Simulation summary

formula; space group; case; functional; remark; top zone-centre optical mode [cm⁻¹]
BiLiRb2; Cmcm, No. 63; +2% biaxial strain parallel to (001); r²SCAN; without LO-TO splitting; 404
Al2STe2; I41md, No. 109; -; LDA; without LO-TO splitting; 470
Y2LaNC2; P-3m1, No. 164; +1% biaxial strain parallel to (0001); PET-OMAD-S (machine-learned potential); without LO-TO splitting; 562
CdScY; I4mm, No. 107; -; HSEsol; without LO-TO splitting; 170
ZnCuPdLa; R3m, No. 160; -3.6% biaxial (11-20) strain at constant perpendicular cell length; r²SCAN; without LO-TO splitting; 228
Zn3Cd3S2Te4; P3m1, No. 156; [1-100]–[0001] shear strain: +3.38%; PET-OMAD-S (machine-learned potential); without LO-TO splitting; 301
Cu3Au-type Ir3Ti; -; +2% biaxial strain parallel to (111); HSE06; without LO-TO splitting; 204
SbNS2Cl6; Immm, No. 71; P = 2 GPa; r²SCAN+D3(BJ); without LO-TO splitting; 1557
Bi2Ni2LaMg; P-3m1, No. 164; -; PET-OMat-S (machine-learned potential); without LO-TO splitting; 221
BaCaAu2Sb2; P-3m1; -; r²SCAN; without LO-TO splitting; 183
ordered In0.5Al0.5P; P-4m2, No. 115; +3% biaxial strain parallel to (001); r²SCAN; without LO-TO splitting; 395
YLaMg4; F-43m, No. 216; -1.5% biaxial strain parallel to (110); HSE06; without LO-TO splitting; 321